First-principles data

compound; symmetry; case; theory; remark; result
CuBa2Si3; Fmmm; -; r²SCAN+rVV10; -; density of states within about 0.4 eV of the Fermi level 0.322 states/eV per atom
Ge2Si5C5Sn2; R3m; -; optPBE-vdW; -; density of states within about 0.4 eV of the Fermi level 0.133 states/eV per atom
ZrS; I41md; -; DFT (LDA); -; "reflectance at 589 nm 47.60 %; refractive index at 589 nm 3.379; extinction coefficient at 589 nm 2.573; refractive index at 193 nm 2.574; extinction coefficient at 193 nm 2.323"
(110)-oriented ordered PbS0.5Se0.5 surface; I4_1/amd; film thickness 4.2 Å; PET-MAD-S 1.6 (machine-learned potential); -; surface energy 0.22 J/m2
SrCaAuAsO6; Cm; -; RS-DDH; -; theoretical band gap 3.67 eV
keatite (silicon(IV) oxide); -; Yb substituting for Si (site 1 of 2), sublattice concentration 1/12; DFT-PBEsol; -; "net spin moment of the cell 2 μB; largest spin moment on one atom 0.971 μB"
CsRbAg6Te4; C2/m; -; DFT-HSE06; -; bulk modulus 9 GPa
CdHg4Se2Te3; R3m; -; Stillinger-Weber (force field); -; lowest optical phonon at the zone centre (negative if imaginary) 23.90 cm⁻¹
Nb5Ta8; P-1; neutral Nb on the Ta site (site 4 of 4), 26-atom cell, Ta-rich growth conditions; vdW-DF2; doubtful: it includes the strain energy of another functional's geometry; formation energy -0.14 eV
(001)-oriented FeLiSi2O6 pyroxene surface; C2/c; film thickness 9.9 Å; rigid-ion Morse (force field); not the ground state; surface energy 2.29 J/m2
ordered Ni2Ge0.5Si0.5; P4mm; -; DFT-r2SCAN; -; "lattice constant a 3.445 Å; lattice constant c 5.903 Å"
ordered Zr0.5Ti0.5SeTe; P3m1; neutral Te monovacancy (next to 3 Zr), supercell of 24 atoms; DFT (LDA); -; density of states within about 0.4 eV of the Fermi level 0.588 states/eV per atom